Calculated properties

| compound | case | theory | remark | result |
|---|---|---|---|---|
| amorphous Ga-Zn-O with Ga:Zn = 1:2 | Zn atom (bonded to 4 O; 3.89 Å from the defect) at an O vacancy (charge +2; the missing O was bonded to 1 Ga and 2 Zn; nearest metals Zn at 2.1 Å, Zn at 2.1 Å, Ga at 2.5 Å, Zn at 2.9 Å and Zn at 3.3 Å) | r2SCAN | such values missed their lab check; a learned potential made the glass; includes a lasting rearrangement of the glass | ⁶⁷Zn quadrupole coupling constant (C_Q) -25.9 MHz; η (EFG) 0.60 |
| amorphous In-Zn oxide (In:Zn = 1:2) | Zn atom (bonded to 4 O; 3.32 Å from the defect) at an O vacancy (charge +2; the missing O was bonded to 1 In and 3 Zn; nearest metals Zn at 1.8 Å, In at 2.5 Å, Zn at 2.5 Å, Zn at 2.6 Å and In at 3.3 Å) | r2SCAN | such values missed their lab check; a learned potential made the glass; includes a lasting rearrangement of the glass | ⁶⁷Zn quadrupole coupling constant (C_Q) -13.3 MHz; η (EFG) 0.77 |
| amorphous In-Zn-O with In:Zn = 2:1 | Zn atom (bonded to 4 O at 1.89 to 2.00 Å), defect-free, quenched sample 7 | LAK on r2SCAN geometries | such values missed their lab check; a learned potential made the glass | ⁶⁷Zn quadrupole coupling constant (C_Q) 21.7 MHz |
| amorphous mixed oxide of indium, gallium and zinc in the atomic proportions 1:3:6 | Zn atom (neighbours O at 1.92, 1.92 and 2.07 Å; H at 1.68 Å; nearest metal Zn at 2.67 Å; 1.68 Å from the defect) at interstitial H (charge -1; as H on metal; nearest metals Zn at 1.7 Å, Zn at 1.7 Å, Zn at 3.1 Å, Zn at 3.1 Å and Zn at 3.3 Å) | HSE06 on r2SCAN geometries | such values missed their lab check; a learned potential made the glass; usually not the lowest form at this charge; the sign means little, as η is near 1 | ⁶⁷Zn quadrupole coupling constant (C_Q) -19.9 MHz; η (EFG) 0.96 |
| amorphous In-Zn-O with In:Zn = 1:5 | Zn atom (bonded to 3 O and 1 H; to 4 O without the defect; 1.69 Å from the defect) at an O vacancy holding two H (charge +2; as one H on metal and a hydroxyl; the missing O was bonded to 4 Zn; nearest metals Zn at 1.9 Å, Zn at 2.0 Å, Zn at 2.2 Å, Zn at 2.4 Å and Zn at 2.7 Å) | LAK on r2SCAN geometries | such values missed their lab check; a learned potential made the glass | ⁶⁷Zn quadrupole coupling constant (C_Q) 8.9 MHz |
| amorphous In-Zn oxide (In:Zn = 1:3) | Zn atom (bonded to 4 O and 1 H; to 4 O without the defect; 1.87 Å from the defect) at an O vacancy holding one H (charge -1; as H on metal; the missing O was bonded to 2 In and 1 Zn; nearest metals Zn at 1.9 Å, In at 2.1 Å, In at 2.2 Å, Zn at 2.6 Å and Zn at 2.9 Å) | HSE06 on r2SCAN geometries | such values missed their lab check; a learned potential made the glass; it may ionize in a larger cell; metals trap two of the electrons, and in HSE06 such forms are almost never as stable as charge +1 | ⁶⁷Zn quadrupole coupling constant (C_Q) -18.5 MHz |
| amorphous mixed oxide of indium, gallium and zinc in the atomic proportions 2:1:3 | Zn atom (bonded to 4 O at 1.96 to 2.07 Å), defect-free, quenched sample 3 | LAK on r2SCAN geometries | such values missed their lab check; a learned potential made the glass | ⁶⁷Zn quadrupole coupling constant (C_Q) 19.0 MHz |
| amorphous Ga-Zn oxide (Ga:Zn = 1:5) | Zn atom (bonded to 4 O; 3.91 Å from the defect) (the lower in coupling of 2 such) at an O vacancy holding two H (charge +2; as one H on metal and a hydroxyl; the missing O was bonded to 4 Zn; nearest metals Zn at 1.9 Å, Zn at 2.0 Å, Zn at 2.4 Å, Zn at 2.7 Å and Zn at 3.5 Å) | LAK on r2SCAN geometries | such values missed their lab check; a learned potential made the glass | ⁶⁷Zn quadrupole coupling constant (C_Q) -8.1 MHz |
| amorphous Ga-Zn-O with Ga:Zn = 2:1 | Zn atom (bonded to 4 O at 1.87 to 2.14 Å), defect-free, quenched sample 4 | r2SCAN with semicore states | such values missed their lab check; a learned potential made the glass | ⁶⁷Zn quadrupole coupling constant (C_Q) 30.4 MHz |
| amorphous Ga-Zn-O with Ga:Zn = 1:1 | Zn atom (bonded to 4 O; 2.44 Å from the defect) at interstitial H (charge +1; as a hydroxyl; nearest metals Ga at 2.4 Å, Zn at 2.4 Å, Ga at 2.7 Å, Ga at 2.7 Å and Zn at 2.9 Å) | r2SCAN | such values missed their lab check; a learned potential made the glass; includes a lasting rearrangement of the glass; the sign means little, as η is near 1 | ⁶⁷Zn quadrupole coupling constant (C_Q) -20.4 MHz; η (EFG) 0.99 |
| amorphous In-Zn-O with In:Zn = 1:1 | Zn atom (bonded to 4 O at 1.90 to 2.00 Å), defect-free, quenched sample 6 | LAK on r2SCAN geometries | such values missed their lab check; a learned potential made the glass | ⁶⁷Zn quadrupole coupling constant (C_Q) 17.9 MHz |